Simulation summary

When a (11-20) slab of In₂Ga₂PSb₃ (P3m1) (t_film = 8.7 Å) is calculated with r²SCAN, the IP is 5.05 eV.
We ran GGA-PBEsol on the point defect Ce_Sc in monoclinic wolframite ScNbO₄ (1 of 4 replaced) and found that its energy of substitution is 1.00 eV.
We ran r²SCAN on a (101) slab of Sr₅O₄ (strontium oxide) (I4/m) (t_film = 8.8 Å) and found that its surface energy is 0.63 J m⁻².
When intermetallic Co₂Pt (I4₁/amd) is calculated with PBEsol+SOC, the electronic DOS in a window of about ±0.4 eV centered on the Fermi energy is 1.181 states/eV per atom, the largest on-site spin moment is 1.733 μ_B and the maximum absolute site-resolved orbital moment m_orb is 0.076 μ_B.